First-principles data

(101)-oriented alpha-cristobalite SiO₂ with 4.9 Q3 Si-OH surface sites per nm², band of the bend of OH bonded to Si (the lower in wavenumber of 2 such; one mode per cell) at the reacting site after the step Hf-O-H* + InMe3 → Hf-O-InMe2* + CH4 (earlier: HfCl4 binds at O-H and loses Cl as HCl, then H2O replaces the grafted group's Cl with OH, releasing HCl (three times)), cell area 1.6 nm² / rev-vdW-DF2 (remark: such values missed their lab check in r2SCAN+rVV10; the product may have lower forms) / band position (harmonic approximation) 1019 cm-1
β-Si₃N₄(101̄0) surface terminated with 4.5 NH₂ and 4.5 NH per nm², band of the antisymmetric C-H stretch of CH3 bonded to N (the 3rd highest in wavenumber of 3 such; one mode per cell) at the reacting site after the step N-H* + Hf(NMe2)4 → N-Hf(NMe2)3* + HNMe2, cell area 1.3 nm² / r2SCAN+rVV10 (remark: such values missed their lab check in r2SCAN+rVV10; the product may have lower forms) / band position (harmonic approximation) 2885 cm-1 / anharmonic wavenumber ν̃_anh (Morse approximation) 2756 cm-1 / harmonic wavenumber after deuteration (H → D) 2133 cm-1